{"formula": "NiTiWO6", "sg": "No. 163", "xc": "r2SCAN+U", "number of 2p electrons per oxygen atom in filled states": 4.9, "occupied O 2p band center relative to the valence band maximum [eV]": -2.68}
{"formula": "Ba4YbRu3O12", "sg": "Cm", "xc": "r2SCAN", "number of 5p electrons per barium atom in filled states": 5.9, "occupied Ba 5p band center relative to the valence band maximum [eV]": -12.33, "number of 5d electrons per ytterbium atom in filled states": 1.3, "occupied Yb 5d band center relative to the valence band maximum [eV]": -3.94, "number of 4f electrons per ytterbium atom in filled states": 13.1, "occupied Yb 4f band center relative to the valence band maximum [eV]": -1.90}
{"formula": "Na4PbSi2Te6", "sg": "No. 5", "xc": "r2SCAN+rVV10", "number of 5p electrons per tellurium atom in filled states": 4.7, "occupied Te 5p band center relative to the valence band maximum [eV]": -1.83}
{"formula": "Ba3Cu2Ge4", "sg": "C2/m", "xc": "r2SCAN", "number of 4p electrons per germanium atom in filled states": 3.5, "DOS-weighted average of E − E_F over occupied Ge 4p states [eV]": -2.08}
{"formula": "VTeSe", "sg": "No. 12", "xc": "r2SCAN+rVV10", "number of 4p electrons per selenium atom in filled states": 4.4, "DOS-weighted average of E − E_F over occupied Se 4p states [eV]": -3.40}
{"formula": "La4AuSn8", "sg": "Pmm2", "xc": "r2SCAN", "number of 5d electrons per lanthanum atom in filled states": 2.2, "DOS-weighted average of E − E_F over occupied La 5d states [eV]": -1.96, "number of 4f electrons per lanthanum atom in filled states": 0.1, "DOS-weighted average of E − E_F over occupied La 4f states [eV]": -1.37, "number of 5d electrons per gold atom in filled states": 9.6, "DOS-weighted average of E − E_F over occupied Au 5d states [eV]": -5.28}
{"formula": "Ti2AlSn", "sg": "No. 119", "xc": "r2SCAN", "number of 3d electrons per titanium atom in filled states": 3.0, "DOS-weighted average of E − E_F over occupied Ti 3d states [eV]": -1.57, "number of 3p electrons per aluminum atom in filled states": 2.4, "DOS-weighted average of E − E_F over occupied Al 3p states [eV]": -3.04, "number of 5s electrons per tin atom in filled states": 1.3, "DOS-weighted average of E − E_F over occupied Sn 5s states [eV]": -8.18}
{"formula": "SrPaNbO6", "sg": "P-31c", "xc": "r2SCAN", "number of 2p electrons per oxygen atom in filled states": 4.8, "occupied O 2p band center relative to the valence band maximum [eV]": -1.84}
{"formula": "Sr3Ag", "sg": "No. 62", "xc": "r2SCAN", "number of 4d electrons per silver atom in filled states": 9.9, "DOS-weighted average of E − E_F over occupied Ag 4d states [eV]": -4.96}
{"formula": "C7H5ClN4", "sg": "P-1", "xc": "r2SCAN+rVV10", "number of 2p electrons per carbon atom in filled states": 2.7, "occupied C 2p band center relative to the valence band maximum [eV]": -5.03, "number of 1s electrons per hydrogen atom in filled states": 0.7, "occupied H 1s band center relative to the valence band maximum [eV]": -6.26, "number of 2p electrons per nitrogen atom in filled states": 3.3, "occupied N 2p band center relative to the valence band maximum [eV]": -4.21}
{"formula": "YbPd5Al2", "sg": "No. 139", "xc": "r2SCAN", "number of 3p electrons per aluminum atom in filled states": 2.1, "DOS-weighted average of E − E_F over occupied Al 3p states [eV]": -4.19}
{"formula": "HfCoRhCu", "sg": "No. 47", "xc": "r2SCAN", "number of 5d electrons per hafnium atom in filled states": 3.1, "DOS-weighted average of E − E_F over occupied Hf 5d states [eV]": -3.27, "number of 3d electrons per cobalt atom in filled states": 7.9, "DOS-weighted average of E − E_F over occupied Co 3d states [eV]": -2.00, "number of 4d electrons per rhodium atom in filled states": 8.4, "DOS-weighted average of E − E_F over occupied Rh 4d states [eV]": -3.10}
{"formula": "BaAg3Sb2", "sg": "No. 12", "xc": "r2SCAN+rVV10", "number of 5p electrons per barium atom in filled states": 6.0, "DOS-weighted average of E − E_F over occupied Ba 5p states [eV]": -13.93, "number of 4d electrons per silver atom in filled states": 9.9, "DOS-weighted average of E − E_F over occupied Ag 4d states [eV]": -4.97, "number of 5s electrons per antimony atom in filled states": 1.7, "DOS-weighted average of E − E_F over occupied Sb 5s states [eV]": -9.56}
{"formula": "YPdBC", "sg": "P4/nmm", "xc": "r2SCAN", "number of 4d electrons per yttrium atom in filled states": 1.8, "number of 4d electrons per palladium atom in filled states": 9.1, "DOS-weighted average of E − E_F over occupied Pd 4d states [eV]": -4.04, "number of 2p electrons per boron atom in filled states": 2.4, "number of 2p electrons per carbon atom in filled states": 3.4, "DOS-weighted average of E − E_F over occupied C 2p states [eV]": -2.96}
{"formula": "scheelite-type ZrGeO4", "xc": "r2SCAN", "number of 4d electrons per zirconium atom in filled states": 1.7, "occupied Zr 4d band center relative to the valence band maximum [eV]": -3.35, "number of 4s electrons per germanium atom in filled states": 0.5, "occupied Ge 4s band center relative to the valence band maximum [eV]": -7.13, "number of 4p electrons per germanium atom in filled states": 0.9, "occupied Ge 4p band center relative to the valence band maximum [eV]": -4.30}
{"formula": "TiRuAs", "sg": "No. 189", "xc": "r2SCAN", "number of 3d electrons per titanium atom in filled states": 2.9, "DOS-weighted average of E − E_F over occupied Ti 3d states [eV]": -2.30, "number of 4d electrons per ruthenium atom in filled states": 7.3, "DOS-weighted average of E − E_F over occupied Ru 4d states [eV]": -2.89, "number of 4s electrons per arsenic atom in filled states": 1.5, "DOS-weighted average of E − E_F over occupied As 4s states [eV]": -12.76}
{"formula": "SrPd2InSn", "sg": "P21/m", "xc": "r2SCAN", "number of 4d electrons per palladium atom in filled states": 9.4, "DOS-weighted average of E − E_F over occupied Pd 4d states [eV]": -3.18, "number of 5s electrons per indium atom in filled states": 1.3, "DOS-weighted average of E − E_F over occupied In 5s states [eV]": -5.58, "number of 5p electrons per indium atom in filled states": 2.2, "DOS-weighted average of E − E_F over occupied In 5p states [eV]": -2.59}
{"formula": "Gd4ZrO4Se4", "sg": "C2/m", "xc": "r2SCAN", "number of 2p electrons per oxygen atom in filled states": 4.8, "occupied O 2p band center relative to the valence band maximum [eV]": -3.63, "number of 4p electrons per selenium atom in filled states": 4.7, "occupied Se 4p band center relative to the valence band maximum [eV]": -1.62}
{"formula": "Li2MnFe(BO3)2", "sg": "No. 9", "xc": "r2SCAN+U", "number of 3d electrons per manganese atom in filled states": 5.2, "occupied Mn 3d band center relative to the valence band maximum [eV]": -2.55, "number of 3d electrons per iron atom in filled states": 6.2, "occupied Fe 3d band center relative to the valence band maximum [eV]": -3.27, "number of 2p electrons per boron atom in filled states": 1.0, "occupied B 2p band center relative to the valence band maximum [eV]": -5.97}
{"formula": "LaRhPdGe2", "sg": "No. 129", "xc": "r2SCAN", "number of 5d electrons per lanthanum atom in filled states": 2.1, "DOS-weighted average of E − E_F over occupied La 5d states [eV]": -2.71, "number of 4f electrons per lanthanum atom in filled states": 0.2, "DOS-weighted average of E − E_F over occupied La 4f states [eV]": -2.05, "number of 4d electrons per rhodium atom in filled states": 8.3, "DOS-weighted average of E − E_F over occupied Rh 4d states [eV]": -2.91}
{"formula": "BaRhPdAl5", "sg": "Imm2", "xc": "r2SCAN", "number of 5p electrons per barium atom in filled states": 5.9, "DOS-weighted average of E − E_F over occupied Ba 5p states [eV]": -13.17, "number of 4d electrons per rhodium atom in filled states": 8.6, "DOS-weighted average of E − E_F over occupied Rh 4d states [eV]": -2.98, "number of 4d electrons per palladium atom in filled states": 9.3, "DOS-weighted average of E − E_F over occupied Pd 4d states [eV]": -4.19}
{"formula": "NiTiVS4", "sg": "No. 74", "xc": "r2SCAN", "number of 3p electrons per sulfur atom in filled states": 4.7, "DOS-weighted average of E − E_F over occupied S 3p states [eV]": -4.00}
{"formula": "Mg5Pd2Sn2", "sg": "No. 64", "xc": "r2SCAN", "number of 4d electrons per palladium atom in filled states": 9.7, "DOS-weighted average of E − E_F over occupied Pd 4d states [eV]": -3.56, "number of 5s electrons per tin atom in filled states": 1.7, "DOS-weighted average of E − E_F over occupied Sn 5s states [eV]": -7.00, "number of 5p electrons per tin atom in filled states": 3.3, "DOS-weighted average of E − E_F over occupied Sn 5p states [eV]": -2.57}
{"formula": "YZrIn6", "sg": "P4/mmm", "xc": "r2SCAN", "number of 4d electrons per yttrium atom in filled states": 2.4, "DOS-weighted average of E − E_F over occupied Y 4d states [eV]": -2.42, "number of 4d electrons per zirconium atom in filled states": 3.2, "DOS-weighted average of E − E_F over occupied Zr 4d states [eV]": -2.14, "number of 5s electrons per indium atom in filled states": 1.1, "DOS-weighted average of E − E_F over occupied In 5s states [eV]": -5.80}
{"formula": "Ce(IO3)2F2", "sg": "No. 33", "xc": "r2SCAN", "number of 5d electrons per cerium atom in filled states": 1.3, "occupied Ce 5d band center relative to the valence band maximum [eV]": -3.59, "number of 4f electrons per cerium atom in filled states": 0.8, "occupied Ce 4f band center relative to the valence band maximum [eV]": -1.91, "number of 5p electrons per iodine atom in filled states": 2.2, "occupied I 5p band center relative to the valence band maximum [eV]": -4.72}
{"formula": "Co2NiGa8", "sg": "No. 65", "xc": "r2SCAN", "number of 3d electrons per cobalt atom in filled states": 8.0, "DOS-weighted average of E − E_F over occupied Co 3d states [eV]": -1.95, "number of 3d electrons per nickel atom in filled states": 8.8, "DOS-weighted average of E − E_F over occupied Ni 3d states [eV]": -2.75, "number of 4s electrons per gallium atom in filled states": 1.1, "DOS-weighted average of E − E_F over occupied Ga 4s states [eV]": -6.81}
{"formula": "C7H2BrCl2N", "sg": "No. 14", "xc": "r2SCAN+rVV10", "number of 4p electrons per bromine atom in filled states": 5.0, "occupied Br 4p band center relative to the valence band maximum [eV]": -1.74, "number of 3p electrons per chlorine atom in filled states": 5.0, "occupied Cl 3p band center relative to the valence band maximum [eV]": -3.00}
{"formula": "FeBeSi", "sg": "No. 43", "xc": "r2SCAN", "number of 3d electrons per iron atom in filled states": 7.1, "occupied Fe 3d band center relative to the valence band maximum [eV]": -1.56, "number of 3p electrons per silicon atom in filled states": 2.6, "occupied Si 3p band center relative to the valence band maximum [eV]": -4.51}
{"formula": "Fr2PdO2", "sg": "No. 71", "xc": "r2SCAN", "number of 4d electrons per palladium atom in filled states": 8.7, "occupied Pd 4d band center relative to the valence band maximum [eV]": -2.30, "number of 2p electrons per oxygen atom in filled states": 5.1, "occupied O 2p band center relative to the valence band maximum [eV]": -2.57}
{"formula": "Rb2BaPt2(CN)8", "sg": "No. 123", "xc": "r2SCAN", "number of 2p electrons per carbon atom in filled states": 2.6, "occupied C 2p band center relative to the valence band maximum [eV]": -4.01, "number of 2p electrons per nitrogen atom in filled states": 3.7, "occupied N 2p band center relative to the valence band maximum [eV]": -3.21}
{"formula": "BaYB12", "sg": "Fm-3m", "xc": "r2SCAN", "number of 5p electrons per barium atom in filled states": 5.9, "DOS-weighted average of E − E_F over occupied Ba 5p states [eV]": -12.99, "number of 4d electrons per yttrium atom in filled states": 1.6, "DOS-weighted average of E − E_F over occupied Y 4d states [eV]": -4.12, "number of 2p electrons per boron atom in filled states": 2.5, "DOS-weighted average of E − E_F over occupied B 2p states [eV]": -5.49}
{"formula": "Pt3IrO8", "sg": "No. 186", "xc": "r2SCAN", "number of 5d electrons per platinum atom in filled states": 7.6, "occupied Pt 5d band center relative to the valence band maximum [eV]": -4.21, "number of 5d electrons per iridium atom in filled states": 6.7, "occupied Ir 5d band center relative to the valence band maximum [eV]": -3.22, "number of 2p electrons per oxygen atom in filled states": 4.8, "occupied O 2p band center relative to the valence band maximum [eV]": -4.71}